| crystal | symmetry | case | method | remark | result |
|---|---|---|---|---|---|
| polar orthorhombic hafnium oxide | Pca2_1 | lanthanum-for-hafnium substitution complexed with a tantalum-for-hafnium substitution, charge -1, spin 1/2, about C1 symmetry, nucleus: Hf with 7 O at 2.04 to 2.23 Å, 3.5 Å from the atom with the most spin | HSE06 hybrid DFT | the electron may be partly the host's own | net spin within the atom's Voronoi cell 0.004 electrons; d contribution to the site's PAW-sphere spin magnetisation 0.003 electrons |
| 4H-SiC | P63mc | interstitial Au, 4H polytype, charge +2, spin 1/2, about Cs symmetry, nucleus: Si with 4 C at 1.83 to 1.90 Å, 1.83 Å from the atom with the most spin | HSE06 hybrid DFT | - | net spin within the atom's Voronoi cell 0.011 electrons; s contribution to the site's PAW-sphere spin magnetisation -0.002 electrons; atomic p spin population ρp (PAW sphere) -0.005 electrons; d contribution to the site's PAW-sphere spin magnetisation 0.010 electrons |
| c-silicon | - | zinc on a lattice site complexed with nickel at an interstitial site, charge 0, spin 1, about C3v symmetry, nucleus: Ni with 1 Zn at 2.30 Å and 6 Si at 2.48 to 2.59 Å, part of the defect and with the most spin | r2SCAN on HSE06 geometries | the ground state is unsure | net spin within the atom's Voronoi cell 0.652 electrons |
| α-gallium nitride | - | silver-for-gallium substitution, charge -1, spin 1/2, about C3v symmetry, nucleus: Ag with 4 N at 2.14 to 2.20 Å, part of the defect, 2.14 Å from the atom with the most spin | DD-PBE0 on HSE06 geometries | - | net spin within the atom's Voronoi cell 0.318 electrons |
| HZO (HfZrO4) | Pc | fluorine-for-oxygen substitution complexed with an yttrium-for-hafnium substitution, polar orthorhombic phase, Hf and Zr in alternate (001) planes, charge -1, spin 1/2, on the O site with 1 Hf and 2 Zr at a mean 2.11 Å, about C1 symmetry, nucleus: Hf with 7 O at 2.06 to 2.23 Å, 3.39 Å from the atom with the most spin | r2SCAN on HSE06 geometries | this charge is never the stable one | net spin within the atom's Voronoi cell 0.020 electrons |
| monoclinic zirconia | - | aluminum-for-zirconium substitution complexed with hydrogen at an interstitial site, charge -1, spin 1/2, about C1 symmetry, nucleus: Zr with 7 O at 2.05 to 2.30 Å, 5.79 Å from the atom with the most spin | DD-PBE0 on HSE06 geometries | this charge is never the stable one | net spin within the atom's Voronoi cell 0.008 electrons |
| zircon-type ZrSiO4 | - | nitrogen-for-oxygen substitution complexed with an yttrium-for-zirconium substitution, charge 0, spin 1, about Cs symmetry, nucleus: Si with 3 O at 1.58 to 1.60 Å and 1 N at 1.78 Å, 1.78 Å from the atom with the most spin | PBEsol on HSE06 geometries | - | net spin within the atom's Voronoi cell 0.002 electrons |
| rutile tin dioxide | P4_2/mnm | mercury-for-tin substitution, charge -1, spin 1/2, about C2h symmetry, nucleus: Sn with 6 O at 2.03 to 2.08 Å, 3.72 Å from the atom with the most spin, mean of 2 alike | PBEsol on HSE06 geometries | - | net spin within the atom's Voronoi cell 0.001 electrons |
| cubic diamond (carbon) | - | yttrium on a lattice site, charge +2, spin 3/2, about C3v symmetry, nucleus: C with 4 C at 1.52 to 1.54 Å, 3.62 Å from the atom with the most spin, mean of 3 alike | r2SCAN on HSE06 geometries | the ground state is unsure | net spin within the atom's Voronoi cell 0.016 electrons |
| zinc-blende GaAs | F-43m | Si on Ga's site next to interstitial H, charge +1, spin 1/2, about C3v symmetry, nucleus: Ga with 4 As at 2.44 to 2.46 Å, 5.88 Å from the atom with the most spin, mean of 3 alike | HSE06 hybrid DFT | this charge is never the stable one | net spin within the atom's Voronoi cell 0.012 electrons; s contribution to the site's PAW-sphere spin magnetisation 0.003 electrons; atomic p spin population ρp (PAW sphere) 0.008 electrons; d contribution to the site's PAW-sphere spin magnetisation 0.001 electrons |
| A-type lanthanum oxide | - | vanadium-for-lanthanum substitution, charge 0, spin 1, about C3v symmetry, nucleus: La with 7 O at 2.36 to 2.75 Å, 3.93 Å from the atom with the most spin, mean of 6 alike | r2SCAN on HSE06 geometries | - | net spin within the atom's Voronoi cell 0.003 electrons |
| monoclinic gallium oxide | - | sulfur-for-oxygen substitution complexed with a zinc-for-gallium substitution, charge 0, spin 1/2, on the Ga site with 4 O at a mean 1.84 Å and the O site with 3 Ga at a mean 1.91 Å, about Cs symmetry, nucleus: Ga with 5 O at 1.94 to 2.12 Å and 1 S at 2.32 Å, 2.32 Å from the atom with the most spin, mean of 2 alike | DD-PBE0 on HSE06 geometries | this charge is never the stable one | net spin within the atom's Voronoi cell -0.002 electrons |
| wurtzite AlN | P63mc | O on N's site next to Ti on Al's site, charge 0, spin 1, about Cs symmetry, nucleus: Al with 4 N at 1.84 to 1.91 Å, 3.15 Å from the atom with the most spin, mean of 2 alike | DD-PBE0 on HSE06 geometries | - | net spin within the atom's Voronoi cell 0.006 electrons |